HSE06-D3(BJ)//r²SCAN+rVV10 gives tricarbonyl(trimethylenemethane)ruthenium adsorbed on a full inhibitor layer of ethanol (bound by EtOH + OH* → C2H5O* + H2O; 5.6 per nm²), less one molecule per cell, on Cu₂O(100) with 5.6 bridging OH per 100 Å² (model for the native oxide on copper) (1.43 nm² supercell) (remark: not checked against measurements) an adsorption energy of the intact molecule, negative when bound of -0.68 eV.

LAK on r²SCAN geometries gives a Zn atom (bonded to 4 O; to 5 O without the defect; 2.46 Å from the defect) at an O vacancy holding two H (charge 0; as two H on metals; the missing O was bonded to 1 In, 1 Ga and 2 Zn; nearest metals Ga at 1.9 Å, Zn at 2.2 Å, In at 2.4 Å, Zn at 2.5 Å and Ga at 3.5 Å) in InGaZnO₄ quenched into the amorphous state at 3 K ps⁻¹ (remark: such values missed their lab check; a learned potential made the glass) a zinc-67 quadrupolar coupling C_Q of -36.4 MHz.

ωB97M-V//PBE0-D3(BJ) predicts that the gas-phase reaction SiH3(NHEt) → SiH3(NH2) + C2H4 (remark: not checked against measurements) has an enthalpy of activation at 298 K (one step) of 295.8 kJ/mol, a ΔG‡ (298 K, 1 bar), one step of 297 kJ/mol, a ΔG‡ (500 K, 1 bar), one step of 298 kJ/mol and a ΔG‡ (700 K, 1 bar), one step of 298 kJ/mol.

DFT-r2SCAN gives Ge grain boundary diffusion along the Σ9 (221)[11̄0] symmetric tilt boundary in fcc Au (remark: this method missed its lab check) an E_seg relative to the most stable bulk Au site (negative = bound) of -0.35 eV.

DFT-r2SCAN gives Cᵢ in 2H-AlN (charge state +4) (remark: such values missed their lab check) a N 1s ΔBE (initial state, defective minus perfect crystal, 3-atom average at 1.4 Å from the defect center) of 4.26 eV, a N 1s ΔBE (initial state, defective minus perfect crystal, 3-atom average at 3.0 Å from the defect center) of 1.68 eV and a N 1s ΔBE (initial state, defective minus perfect crystal, 3-atom average at 3.2 Å from the defect center) of 1.96 eV.

r²SCAN ΔSCF on r²SCAN+rVV10 geometries gives a surface O atom (bonded to 3 In; level with the surface's top heavy atom; one of 3 alike) of pristine bixbyite-type In₂O₃(111) an O 1s XPS binding energy on the vacuum scale with single-line experimental calibration of 534.11 eV, an O 1s core-level shift with respect to the substrate line of -0.83 eV, an initial-state O 1s chemical shift referenced to the substrate signal of -0.90 eV and a screening component of the substrate-referenced oxygen 1s binding-energy shift of 0.07 eV.

harmonic transition-state theory on RPBE//rev-vdW-DF2 predicts that I atom transfer from adsorbed SiCl₂I₂ to the Si-terminated TaSi₂(101̄2) surface, leaving SiCl₂I* has a log10 of the reaction probability per incident gas molecule at 300 °C of -10.5.

scalar-relativistic r²SCAN predicts that an isolated pair of neutral P and Hf atoms (lowest electronic state found, classical scattering by the repulsive part of the potential, P striking Hf at rest, by laboratory energy) (remark: not checked against measurements) has a nuclear contribution to the stopping cross section at 117 eV of 117 eV Å², a nuclear contribution to the stopping cross section at 352 eV of 217 eV Å², a nuclear contribution to the stopping cross section at 1174 eV of 376 eV Å² and a nuclear contribution to the stopping cross section at 3521 eV of 577 eV Å².